orthorhombic Sr₄Pb₄TeBr₁₄ (Imm2, orthorhombic)
functional: HSE06+D3
formation energy per atom: -1.7 eV atom⁻¹